Calculated properties

When a neutral Al vacancy (site 2 of 2) in Al4TiGeO10 [Amm2] (48-atom host supercell) is calculated with DFT (r2SCAN), the net magnetic moment of the simulation cell (spin only) is 3 μ_B and the maximum local spin moment is 0.701 μ_B.
We ran DFT (LDA) on Bi substituting for S (site 3 of 4) in Pt4S4Se3Te [Pm] (1 in 8) and found that its density of states within about 0.4 eV of the Fermi energy is 0.293 states/eV per atom.